At the hybrid DFT (HSE06) level, BaZrSn₂O₆ (P4mm) (remark: doubtful) shows a conduction-band effective mass of 0.58 mₑ. According to DFT (r2SCAN), Ga₄Al₃P₄As₃ (Imm2) has a conduction-band effective mass of 0.39 mₑ. According to r2SCAN+rVV10, RbK₂Cu₃P₂ (R-3m) (+2.25% [11-20] uniaxial strain, lateral dimensions fixed) (remark: doubtful) has a conduction-band effective mass of 0.40 mₑ. At the DFT (r2SCAN) level, Ca₄HfZr₃S₁₂ (Pm) shows a conduction-band effective mass of 0.58 mₑ. According to hybrid DFT (HSE06), Cs₂Rb₂HgSb₂ (R-3m) (-1% (0001) biaxial strain) has a conduction-band effective mass of 0.28 mₑ. According to r2SCAN+D4, SbNS₂Cl₆ (Immm) (remark: doubtful) has a conduction-band effective mass of 2.38 mₑ. According to HSE06+D3, N (C2/m) (pressure: 1.5 GPa) has a conduction-band effective mass of 1.72 mₑ. According to optB88-vdW, CsRb₂AsO₄ (I-42m) has a conduction-band effective mass of 0.42 mₑ. According to PBEsol+D3(BJ)-ATM, CaOF (C2/m) (+2.4% (001) biaxial strain) has a conduction-band effective mass of 1.31 mₑ. At the DFT (LDA) level, ScTa₃O₉ (Pnma) shows a conduction-band effective mass of 1.05 mₑ. At the DFT (r2SCAN) level, a free-standing 2D crystal of GeBiSbSe₄ shows a conduction-band effective mass of 0.13 mₑ. According to r2SCAN+D3(BJ), C₆Al₂Cl₁₀N₂S₄ (P-1) (pressure: 2 GPa) (remark: doubtful) has a conduction-band effective mass of 1.88 mₑ. At the DFT (LDA) level, Mg2PbZnTe4 (Cm) shows a conduction-band effective mass of 0.33 mₑ. According to MGGAC, CaMnCl4 (P2/m) (remark: doubtful) has a conduction-band effective mass of 1.79 mₑ. According to hybrid DFT (HSE06), Ga₂Al₂As₃Sb (P3m1) has a conduction-band effective mass of 0.10 mₑ. At the optB88-vdW level, USrO4 (R-3m) (remark: doubtful) shows a conduction-band effective mass of 3.88 mₑ. At the r2SCAN+D3(BJ) level, Zr₂Sn₃S₄Se₆ (P3m1) shows a conduction-band effective mass of 0.53 mₑ. At the DFT-PBEsol level, ordered Sc₀.₇₅In₀.₂₅N (C2/c) (-1.5% (001) biaxial strain) shows a conduction-band effective mass of 0.39 mₑ. At the DFT-PBEsol level, AuZrPO₅ (C2/c) (cell parameters taken from AgZrPO₅) shows a conduction-band effective mass of 0.68 mₑ. At the rSCAN level, orthorhombic AgCNS shows a conduction-band effective mass of 0.81 mₑ. According to DFT (LDA), CaInCl₃ (R3m) has a conduction-band effective mass of 0.61 mₑ. At the HSE06+D3(BJ) level, C₁₀H₄Br₂N₄S₄ (P2₁/c) (pressure: 4 GPa) shows a conduction-band effective mass of 1.34 mₑ. At the HISS+SOC level, Rb₂TiWN₄ (I-4) (-1% (001) biaxial strain) shows a conduction-band effective mass of 0.59 mₑ. At the HSE06+D3 level, C₁₄H₁₂F₄Br₂N₂ (P2₁/c) (remark: doubtful: two programs disagree under rVV10) shows a conduction-band effective mass of 3.74 mₑ.